Simulation summary

Task: estimate the r2SCAN result for Gd3 O6 Y1 (space group R-3).
Answer: bulk over shear modulus 2.42, longitudinal sound speed 5.62 km/s, transverse sound speed 2.90 km/s, mean sound speed 3.25 km/s, Debye temperature 387 K and minimum lattice thermal conductivity 1.0 W/(m K)

Q: What does r2SCAN give for monoclinic Mg2B2O5?
A: The bulk over shear modulus is 1.93, the longitudinal sound speed is 8.68 km/s, the transverse sound speed is 4.81 km/s, the mean sound speed is 5.35 km/s, the Debye temperature is 752 K and the minimum lattice thermal conductivity is 2.3 W/(m K).

Q: What does r2SCAN give for Ca1 Hf1 Ir2 Ti1 (space group I-4m2) (remark: metallic, and in good metals electrons carry most of the heat)?
A: The bulk over shear modulus is 4.16, the longitudinal sound speed is 4.09 km/s, the transverse sound speed is 1.75 km/s, the mean sound speed is 1.97 km/s, the Debye temperature is 214 K and the minimum lattice thermal conductivity is 0.56 W/(m K).

Q: What does r2SCAN+rVV10 give for Cd1 S1 Te4 Zn4 (space group Imm2)?
A: The bulk over shear modulus is 2.30, the longitudinal sound speed is 3.92 km/s, the transverse sound speed is 2.06 km/s, the mean sound speed is 2.30 km/s, the Debye temperature is 227 K and the minimum lattice thermal conductivity is 0.49 W/(m K).

Q: What does r2SCAN give for C1 Gd2 N6 Si4 (space group P2_1/c)?
A: The bulk over shear modulus is 1.66, the longitudinal sound speed is 7.51 km/s, the transverse sound speed is 4.34 km/s, the mean sound speed is 4.82 km/s, the Debye temperature is 629 K and the minimum lattice thermal conductivity is 1.7 W/(m K).

Q: What does r2SCAN give for Sc2 Ti1 Zn3 (space group P4/mmm) (remark: metallic, and in good metals electrons carry most of the heat)?
A: The bulk over shear modulus is 1.72, the longitudinal sound speed is 5.52 km/s, the transverse sound speed is 3.16 km/s, the mean sound speed is 3.51 km/s, the Debye temperature is 403 K and the minimum lattice thermal conductivity is 0.98 W/(m K).

Task: estimate the r2SCAN result for As1 La1 S1 (space group I4/mmm) (remark: metallic, and in good metals electrons carry most of the heat).
Answer: bulk over shear modulus 1.62, longitudinal sound speed 5.09 km/s, transverse sound speed 2.96 km/s, mean sound speed 3.28 km/s, Debye temperature 340 K and minimum lattice thermal conductivity 0.74 W/(m K)

Q: What does r2SCAN give for NaAl(CO3)(OH)2 (space group Imma)?
A: The bulk over shear modulus is 2.51, the longitudinal sound speed is 6.17 km/s, the transverse sound speed is 3.15 km/s, the mean sound speed is 3.53 km/s, the Debye temperature is 492 K and the minimum lattice thermal conductivity is 1.5 W/(m K).

Task: estimate the r2SCAN result for Au3 Rh2 Zr3 (space group P-62m) (remark: metallic, and in good metals electrons carry most of the heat).
Answer: bulk over shear modulus 2.56, longitudinal sound speed 4.43 km/s, transverse sound speed 2.25 km/s, mean sound speed 2.52 km/s, Debye temperature 284 K and minimum lattice thermal conductivity 0.71 W/(m K)

Task: estimate the r2SCAN result for In2 Pd4 Zn3 (space group C2/m) (remark: metallic, and in good metals electrons carry most of the heat).
Answer: bulk over shear modulus 4.21, longitudinal sound speed 4.19 km/s, transverse sound speed 1.78 km/s, mean sound speed 2.01 km/s, Debye temperature 240 K and minimum lattice thermal conductivity 0.69 W/(m K)

Task: estimate the r2SCAN+rVV10 result for As1 Sb2 (space group C2/m) (remark: metallic, and in good metals electrons carry most of the heat).
Answer: bulk over shear modulus 1.76, longitudinal sound speed 3.40 km/s, transverse sound speed 1.93 km/s, mean sound speed 2.15 km/s, Debye temperature 215 K and minimum lattice thermal conductivity 0.46 W/(m K)

Task: estimate the r2SCAN+rVV10 result for C8H18Br4Si2 (space group P-1).
Answer: bulk over shear modulus 2.14, longitudinal sound speed 2.74 km/s, transverse sound speed 1.47 km/s, mean sound speed 1.64 km/s, Debye temperature 213 K and minimum lattice thermal conductivity 0.60 W/(m K)

Task: estimate the r2SCAN result for B14 Mg1 V1 (space group Imma) (remark: metallic, and in good metals electrons carry most of the heat).
Answer: bulk over shear modulus 1.11, longitudinal sound speed 12.2 km/s, transverse sound speed 7.79 km/s, mean sound speed 8.56 km/s, Debye temperature 1288 K and minimum lattice thermal conductivity 3.9 W/(m K)

Task: estimate the r2SCAN+U result for Fe1 Ga1 Ni1 O4 (space group P4_122).
Answer: bulk over shear modulus 2.42, longitudinal sound speed 7.47 km/s, transverse sound speed 3.86 km/s, mean sound speed 4.32 km/s, Debye temperature 591 K and minimum lattice thermal conductivity 1.8 W/(m K)

Task: estimate the r2SCAN result for Ba2NbWN5 (space group Cmc21).
Answer: bulk over shear modulus 2.47, longitudinal sound speed 4.51 km/s, transverse sound speed 2.31 km/s, mean sound speed 2.59 km/s, Debye temperature 301 K and minimum lattice thermal conductivity 0.77 W/(m K)

Q: What does r2SCAN give for ScMgHfFe (space group P4mm) (remark: metallic, and in good metals electrons carry most of the heat)?
A: The bulk over shear modulus is 1.97, the longitudinal sound speed is 4.29 km/s, the transverse sound speed is 2.36 km/s, the mean sound speed is 2.63 km/s, the Debye temperature is 291 K and the minimum lattice thermal conductivity is 0.69 W/(m K).

Task: estimate the r2SCAN result for Ga1 La1 Sc1 (space group P4/nmm) (remark: metallic, and in good metals electrons carry most of the heat).
Answer: bulk over shear modulus 2.49, longitudinal sound speed 3.97 km/s, transverse sound speed 2.03 km/s, mean sound speed 2.28 km/s, Debye temperature 226 K and minimum lattice thermal conductivity 0.50 W/(m K)

Q: What does r2SCAN give for Au1 Ga2 Pt1 Y1 (space group P4/nmm) (remark: metallic, and in good metals electrons carry most of the heat)?
A: The bulk over shear modulus is 4.36, the longitudinal sound speed is 3.88 km/s, the transverse sound speed is 1.63 km/s, the mean sound speed is 1.84 km/s, the Debye temperature is 205 K and the minimum lattice thermal conductivity is 0.56 W/(m K).

Q: What does r2SCAN give for Cu1 Ga3 Pd4 Sr2 (space group P-4m2) (remark: metallic, and in good metals electrons carry most of the heat)?
A: The bulk over shear modulus is 4.80, the longitudinal sound speed is 3.91 km/s, the transverse sound speed is 1.58 km/s, the mean sound speed is 1.79 km/s, the Debye temperature is 198 K and the minimum lattice thermal conductivity is 0.54 W/(m K).

Task: estimate the r2SCAN+rVV10 result for C5H7ClNO4PZn (space group P2_1/c).
Answer: bulk over shear modulus 2.52, longitudinal sound speed 3.94 km/s, transverse sound speed 2.01 km/s, mean sound speed 2.25 km/s, Debye temperature 304 K and minimum lattice thermal conductivity 0.91 W/(m K)

Q: What does r2SCAN give for Ir2VSi (space group P4/mmm) (remark: metallic, and in good metals electrons carry most of the heat)?
A: The bulk over shear modulus is 1.68, the longitudinal sound speed is 5.67 km/s, the transverse sound speed is 3.27 km/s, the mean sound speed is 3.63 km/s, the Debye temperature is 454 K and the minimum lattice thermal conductivity is 1.2 W/(m K).

Task: estimate the r2SCAN+rVV10 result for Ag2 Ba1 Se2 Si1 Te2 (space group C2).
Answer: bulk over shear modulus 2.31, longitudinal sound speed 2.99 km/s, transverse sound speed 1.57 km/s, mean sound speed 1.75 km/s, Debye temperature 171 K and minimum lattice thermal conductivity 0.37 W/(m K)

Task: estimate the r2SCAN result for Mg3ZnGa12 (space group P4/mmm) (remark: metallic, and in good metals electrons carry most of the heat).
Answer: bulk over shear modulus 9.29, longitudinal sound speed 3.44 km/s, transverse sound speed 1.06 km/s, mean sound speed 1.20 km/s, Debye temperature 138 K and minimum lattice thermal conductivity 0.46 W/(m K)

Q: What does r2SCAN+rVV10 give for Au1 Se3 Sr1 Y1 (space group Cmcm)?
A: The bulk over shear modulus is 2.94, the longitudinal sound speed is 3.44 km/s, the transverse sound speed is 1.66 km/s, the mean sound speed is 1.87 km/s, the Debye temperature is 190 K and the minimum lattice thermal conductivity is 0.44 W/(m K).